{"formula": "Y5In3S", "sg": "P63/mcm, #193", "xc": "DFT-r2SCAN", "formation energy [eV atom⁻¹]": -1.00}
{"formula": "Rb2Bi2S3F2", "sg": "C2/m, #12", "xc": "r²SCAN shifted to the HSE06 gap + SOC", "computed absorption threshold measured from the band-gap energy [eV]": 0.03, "threshold energy for direct absorption of 10 per micrometer [eV]": 2.12, "ideal solar cell efficiency for a 0.5 μm thick absorber with direct absorption only [%]": 31.7}
{"formula": "RbSnClF2", "sg": "Cm", "xc": "r²SCAN+rVV10", "formation energy [eV atom⁻¹]": -2.35}
{"formula": "Cs2NbBr5Cl", "sg": "I4mm", "xc": "r²SCAN+rVV10", "atomic volume [A^3/atom]": 33.5}
{"formula": "La3Pd5", "sg": "P-62m, #189", "xc": "DFT-r2SCAN", "main component Vzz of the EFG tensor at La [×10²¹ V/m²]": -6.68, "La quadrupolar asymmetry parameter ηQ": 0.35, "abs(CQ) for La [MHz]": 33.3, "highest nuclear quadrupole resonance frequency of lanthanum [MHz]": 7.04}
{"formula": "La2PtCu4Ge3", "sg": "P-4m2, #115", "xc": "DFT-r2SCAN", "imaginary dielectric function ε2 (interband only) at 3 eV": 10, "imaginary dielectric function ε2 (interband only) at 5 eV": 8.0}
{"formula": "Ca2Au15Bi2", "sg": "R-3m, #166", "xc": "DFT-r2SCAN", "CIELAB lightness L*": 84, "CIE a*": -1, "CIELAB b* (+ yellow, − blue)": 8, "C*": 8}
{"formula": "Sr2Au2Sb", "sg": "Immm, #71", "case": "Mössbauer signal from 121Sb nuclei", "xc": "r²SCAN+rVV10", "Sb Mössbauer isomer shift with respect to InSb [mm/s]": -0.03, "Sb quadrupole coupling constant [mm/s]": 8.79, "main component Vzz of the EFG tensor at Sb [×10²¹ V/m²]": -20.0, "Sb quadrupolar asymmetry parameter ηQ": 0.16}
{"formula": "NiZr2Se6", "sg": "C2/m", "xc": "r²SCAN+rVV10", "real permittivity ε′ at 633 nm": 6.4, "imaginary part of the dielectric function at 633 nm": 7.3}
{"formula": "Ta2Rh5Ga", "sg": "Pbam, #55", "xc": "DFT-r2SCAN", "400–700 nm absorption cross section per volume of a sphere in water in the small-particle limit [μm²/μm³]": 6.4, "700–1350 nm absorption cross section per volume of a sphere in water in the small-particle limit [μm²/μm³]": 2.9}
{"formula": "C13H14CdCl2N2", "sg": "P2/c, #13", "xc": "r²SCAN+rVV10", "B/G": 2.38, "longitudinal sound velocity vL [km/s]": 3.87, "S-wave velocity VS [km/s]": 2.01, "mean sound velocity vm [km/s]": 2.25, "Debye characteristic temperature [K]": 310, "amorphous limit of the lattice thermal conductivity [W m⁻¹ K⁻¹]": 0.94}
{"formula": "Ca2Ir3PdGe4", "sg": "P-4m2", "xc": "DFT-r2SCAN", "4p-projected electron count per Ge site in the occupied bands": 2.9, "DOS-weighted average of E − EF over occupied Ge 4p states [eV]": -3.99}
{"formula": "PbAt2", "sg": "R-3m, #166", "xc": "r²SCAN+rVV10", "me* [m_0]": 0.24}
{"formula": "Sc2IrIn8", "sg": "P4/mmm, #123", "xc": "DFT-r2SCAN", "compression modulus [GPa]": 77}
{"formula": "Ti2Nb6Sn", "sg": "C2/m", "xc": "DFT-r2SCAN", "unscreened Drude plasma energy [eV]": 2.99, "smallest eigenvalue of the unscreened plasma frequency tensor [eV]": 2.74, "lowest plasmon energy [eV]": 19.62, "Q_LSP (−ε′/ε″) at 633 nm": 0.15, "solar absorptance of an opaque sample [%]": 36, "luminous transmittance T_lum for a 10 nm thin film [%]": 19}
{"formula": "Ta4GaC3", "sg": "P63/mmc, #194", "xc": "DFT-r2SCAN", "remark": "metallic, and in good metals electrons carry most of the heat", "electronic thermal conductivity from the Wiedemann–Franz law at room temperature [W m⁻¹ K⁻¹]": 22, "B/G": 1.61, "longitudinal sound velocity vL [km/s]": 5.85, "S-wave velocity VS [km/s]": 3.41, "mean sound velocity vm [km/s]": 3.79, "Debye characteristic temperature [K]": 483, "amorphous limit of the lattice thermal conductivity [W m⁻¹ K⁻¹]": 1.3}